With r²SCAN, we obtain for ScTaCo4Al2 (space group P4/mmm) a magnetization M of 0.00 μ_B/atom.

Calculations on molybdenum monoxide (MoO) (space group P4₁, No. 76) with r²SCAN yield a magnetization M of 0.00 μ_B/atom.

Calculations on Ti2Co3CuGa2 (space group P42/mcm) with r²SCAN yield a magnetization M of 0.39 μ_B/atom.

Calculations on TiTaO3F3 (space group R3) with r²SCAN yield a magnetization M of 0.00 μ_B/atom.

Calculations on Cu2Se (space group P41212) with r²SCAN+rVV10 yield a magnetization M of 0.00 μ_B/atom.

With r²SCAN, we obtain for Zr₂Ti₆Mn₆Fe₉Be (space group R3̄m, No. 166) a magnetization M of 1.06 μ_B/atom.

Calculations on YNiRuIrPdZn (space group Cm, No. 8) with r²SCAN (remark: the magnetic order is undecided) yield a magnetization M of 0.01 μ_B/atom.

Calculations on Zr5FeAu2 (space group R-3m) with r²SCAN yield a magnetization M of 0.21 μ_B/atom.

Calculations on ZrPdB (space group P321, No. 150) with r²SCAN yield a magnetization M of 0.00 μ_B/atom.

With PBEsol, we obtain for Ba₂CoN (space group I4/mcm, No. 140) a magnetization M of 0.00 μ_B/atom.

With r²SCAN, we obtain for Ba3ScInN4 (space group Pnna) a magnetization M of 0.00 μ_B/atom.

With r²SCAN, we obtain for Na2NiCoO4 (space group Imma) (remark: the magnetic order is undecided) a magnetization M of 0.12 μ_B/atom.

With r²SCAN, we obtain for Fe₄Be₂₁B₃ (space group R3̄m, No. 166) (remark: the magnetic order is undecided) a magnetization M of 0.06 μ_B/atom.

Calculations on Ti₃VB₄ (space group Pm, No. 6) with PBEsol yield a magnetization M of 0.00 μ_B/atom.

With r²SCAN+rVV10, we obtain for NiZrSe₅ (space group Pnma, No. 62) a magnetization M of 0.00 μ_B/atom.

With PBEsol, we obtain for Sc₂TiMnRh₂ (space group P3̄m1, No. 164) (remark: the magnetic order is undecided) a magnetization M of 0.05 μ_B/atom.

Calculations on BaLa₂MoO₆ (space group P2₁, No. 4) with r²SCAN yield a magnetization M of 0.00 μ_B/atom.

Calculations on Mg₂Mn₂VO₅ (space group Immm, No. 71) with r²SCAN+U yield a magnetization M of 0.00 μ_B/atom.

Calculations on TiTaFe₄Sn₂ (space group P4/mmm, No. 123) with r²SCAN yield a magnetization M of 0.00 μ_B/atom.

With r²SCAN+rVV10, we obtain for FeAlSb (space group I4/mmm, No. 139) a magnetization M of 0.00 μ_B/atom.

Calculations on Ba₃La₂Sb₄ (space group P2₁/c, No. 14) with r²SCAN+rVV10 yield a magnetization M of 0.00 μ_B/atom.

Calculations on Hf3TaSb4 (space group R3) with r²SCAN yield a magnetization M of 0.00 μ_B/atom.

Calculations on TiNb₂Mn₄Al (space group P4/mmm, No. 123) with r²SCAN yield a magnetization M of 0.96 μ_B/atom.

Calculations on HfTi4As3 (space group Pnma) with r²SCAN yield a magnetization M of 0.00 μ_B/atom.

Calculations on cubic barium chloride (space group Fm3̄m, No. 225) with r²SCAN yield a magnetization M of 0.00 μ_B/atom.

With r²SCAN, we obtain for Ti₃W₅Ru₂ (space group P4/mmm, No. 123) a magnetization M of 0.00 μ_B/atom.

Calculations on AlHfO₂(BO₃) (space group P1̄, No. 2) with r²SCAN yield a magnetization M of 0.00 μ_B/atom.

Calculations on NaRa₄B₃N₆ (space group Im3̄m, No. 229) with r²SCAN yield a magnetization M of 0.00 μ_B/atom.

With r²SCAN, we obtain for Nb₂VMn₆ (space group P1, No. 1) a magnetization M of 0.00 μ_B/atom.

With r²SCAN, we obtain for chalcopyrite-type CuPN₂ a magnetization M of 0.00 μ_B/atom.

Calculations on HfSi₂N₄ (space group P2₁, No. 4) with r²SCAN yield a magnetization M of 0.00 μ_B/atom.

With r²SCAN+rVV10, we obtain for Tl₂WO₆ (space group P321, No. 150) a magnetization M of 0.00 μ_B/atom.